tetragonal CdAs2 (cadmium diarsenide) (I4122, tetragonal) by GLLB-SC -> theoretical band gap 0.52 eV; vs experiment: band gap 1.0 eV (tetragonal)
trigonal Ga5AlN6 (P3m1, trigonal) by DD-r²SCANH -> theoretical band gap 4.05 eV
tetragonal Li5PO (P4/mmm, tetragonal) by SCAN -> theoretical band gap 0.90 eV
orthorhombic Al3As2Sb (Imm2, orthorhombic), (010) in-plane biaxial strain of +4.5%, no out-of-plane cell relaxation by HSE06 -> theoretical band gap 1.53 eV
GeSi3 (Cm) by LDA -> theoretical band gap 0.45 eV
YHfZr2 (P4/mmm) by HISS+SOC -> theoretical band gap 0.00 eV
rhombohedral ordered HgS0.25Se0.25Te0.5 (R3m, rhombohedral) by rMS-RPBEl -> theoretical band gap 0.00 eV
orthorhombic Mg3SSe2 (Immm, orthorhombic), at 10 gigapascals by DD-RSH-CAM -> theoretical band gap 3.39 eV
rhombohedral Hf3PtS7Te (R3m, rhombohedral) by LDA -> theoretical band gap 0.24 eV
orthorhombic HfAl5 (Cmmm, orthorhombic), under uniaxial strain of +1% in the [001] direction by vdW-DF-cx -> theoretical band gap 0.00 eV
tetragonal Ba2SrNAs (P4/mmm, tetragonal) by HSE06 -> theoretical band gap 0.39 eV
monoclinic GeTe2 (germanium ditelluride) (P21/c, monoclinic) by rVV10 -> theoretical band gap 0.00 eV; vs experiment: GeTe2 (phase not stated): optical gap 0.81 eV (film, annealed at 120 °C, partly crystallised, Tauc plot)
rhombohedral Li2KInCl6 (R-3, rhombohedral) by PBEsol -> theoretical band gap 3.95 eV
monoclinic Na4GaI5 (C2/m, monoclinic) by DD-r²SCANH -> theoretical band gap 4.85 eV
W2NbCN2 (Imm2) by HSE06 -> theoretical band gap 0.00 eV
trigonal CdSnTeO6 (P312, trigonal) by DD-r²SCANH -> theoretical band gap 4.43 eV